Calculated properties

| Crystal | Case | Method | Remark | Result |
|---|---|---|---|---|
| pristine GaN(10-10) | N atom (in C2H6N; bonded to 2 C, and to Ga of the surface) of the adsorbed product of the step SiMe3(NMe2) → SiMe3* + NMe2*, areal coverage of 1.01 per square nanometer | PBEsol ΔSCF on r2SCAN+rVV10 geometries | not checked against measurements; the product may have lower forms | N 1s core-electron binding energy (CEBE) relative to that of N with 2 C and one Si as bonded neighbours in the free Me3SiNMe2 molecule -1.42 eV |
| Si<sub>3</sub>N<sub>4</sub>(0001) (β phase, NH<sub>2</sub>: 6.0 nm⁻², NH: 6.0 nm⁻²) | N atom (in C2H11AlHfN3; bonded to H, Al and Hf; donating an H bond to N) of the adsorbed product of the step Hf-N-H* + AlMe3 → Hf-N-AlMe2* + CH4 (earlier: HfCl4 binds at N-H and loses Cl as HCl, then NH3 replaces the grafted group's Cl with NH2, releasing HCl (three times)), areal coverage of 0.67 per square nanometer | r2SCAN ΔSCF on r2SCAN+rVV10 geometries | not checked against measurements; the product may have lower forms | N 1s core-level shift with respect to N bound to 3 H atoms in gaseous NH<sub>3</sub> -6.16 eV; initial-state contribution to the nitrogen 1s chemical shift from nitrogen with 3 bonded hydrogen neighbours in NH<sub>3</sub> vapour -2.76 eV; final-state term of ΔBE(N 1s) vs. gas-phase NH<sub>3</sub> (reference N bonded to 3 H) -3.40 eV |